Computed values

According to rev-vdW-DF2, a bilayer of GaSe-type Ga2SSe (S-Ga-Ga-Se from the bottom) on GaS in AbbA AbbA stacking (stacking sequence read from the bottom up, capital letters denote anions, lattice-matched by strain) (remark: not checked against measurements) has an electrostatic potential difference (vacuum above minus vacuum below) of 249.1 mV. At the optB86b-vdW level, PtSe2 under SnSSe (Se-Sn-S from the bottom), AbC BaC-stacked bilayer (stacking sequence read from the bottom up, capital letters denote anions, lattice-matched by strain) (remark: not checked against measurements) shows an electrostatic potential difference (vacuum above minus vacuum below) of -327.0 mV, a wavenumber of the rigid-layer shear mode of 14.7 cm⁻¹ and an ω_LBM (rigid layers) of 28.0 cm⁻¹. At the rev-vdW-DF2 level, an antiparallel bilayer of H-WTe2 on GaS in AbbA CbC stacking (stacking sequence read from the bottom up, capital letters denote anions, lattice-matched by strain) (remark: not checked against measurements) shows an electrostatic potential difference (vacuum above minus vacuum below) of 15.8 mV, a wavenumber of the rigid-layer shear mode of 12.7 cm⁻¹ and an ω_LBM (rigid layers) of 24.8 cm⁻¹. According to HSE06-D3(BJ) on r2SCAN+rVV10 geometries, a bilayer of SnSSe (S-Sn-Se from the bottom) in AbC BcA stacking (anion positions in capital letters, lowest atomic plane first) (remark: not checked against measurements) has an electrostatic potential difference (vacuum above minus vacuum below) of 614.7 mV. At the HSE06-D3(BJ) on r2SCAN+rVV10 geometries level, a SnSSe (S-Sn-Se from the bottom) on SnS2 bilayer in AbC CbA stacking (stacking sequence read from the bottom up, capital letters denote anions, lattice-matched by strain) (remark: not checked against measurements) shows an electrostatic potential difference (vacuum above minus vacuum below) of 317.4 mV. According to rev-vdW-DF2, a bilayer of GaSe-type Ga2SSe (Se-Ga-Ga-S from the bottom) on ZrS2 in AbC CaaC stacking (stacking sequence read from the bottom up, capital letters denote anions, lattice-matched by strain) (remark: not checked against measurements) has an electrostatic potential difference (vacuum above minus vacuum below) of -75.2 mV. According to HSE06-D3(BJ) on r2SCAN+rVV10 geometries, SnSe2 under ZrSSe (S-Zr-Se from the bottom), AbC AcB-stacked bilayer (stacking sequence read from the bottom up, capital letters denote anions, lattice-matched by strain) (remark: not checked against measurements) has an electrostatic potential difference (vacuum above minus vacuum below) of -85.6 mV. According to HSE06-D3(BJ) on r2SCAN+rVV10 geometries, a bilayer of GaSe-type Ga2SSe (S-Ga-Ga-Se from the bottom) on HfS2 in AbC AbbA stacking (stacking sequence read from the bottom up, capital letters denote anions, lattice-matched by strain) (remark: not checked against measurements) has an electrostatic potential difference (vacuum above minus vacuum below) of 199.9 mV. According to rev-vdW-DF2, a bilayer of GaSe-type In2SSe (S-In-In-Se from the bottom) in AbbA AbbA stacking (anion positions in capital letters, lowest atomic plane first) (remark: not checked against measurements) has an electrostatic potential difference (vacuum above minus vacuum below) of 467.7 mV. At the optB86b-vdW level, an antiparallel bilayer of CdI2-type ZnBr2 on ZrSe2 in AbC CbA stacking (sites lettered from the bottom, anions in capitals, strained to a common lattice) (remark: not checked against measurements) shows an electrostatic potential difference (vacuum above minus vacuum below) of 130.7 mV. According to rev-vdW-DF2, a bilayer of ZrSSe (S-Zr-Se from the bottom) on SnS2 in AbC BaC stacking (sites lettered from the bottom, anions in capitals, strained to a common lattice) (remark: not checked against measurements) has an electrostatic potential difference (vacuum above minus vacuum below) of -22.6 mV, a wavenumber of the rigid-layer shear mode of 18.7 cm⁻¹ and an ω_LBM (rigid layers) of 35.7 cm⁻¹. According to optB86b-vdW, a bilayer of boron phosphide on WSSe (Se-W-S from the bottom) in AbA Bc stacking (stacking sequence read from the bottom up, capital letters denote anions, lattice-matched by strain) (remark: not checked against measurements) has an electrostatic potential difference (vacuum above minus vacuum below) of -558.4 mV, a wavenumber of the rigid-layer shear mode of 28.5 cm⁻¹ and an ω_LBM (rigid layers) of 56.8 cm⁻¹.